First-principles data

[HISS] Sb2S3 (P21/c, No. 14), free-standing 2D crystal, thickness of 2 layers: electron affinity χ = 3.63 eV
[DFT (r2SCAN)] CdHgS2 (P-4m2), (100) surface, 6.2 Å film: electron affinity χ = 4.37 eV
[v2-sregTM] ZrSe2Cl2, F incorporated on the Cl sublattice in a sheet, F doping level: 25% (remark: doubtful): electron affinity χ = 4.35 eV
[HSE12] Bi5SbSe3Te6 (Cm, No. 8), free-standing 2D crystal, thickness of 2 layers (remark: doubtful): electron affinity χ = 4.74 eV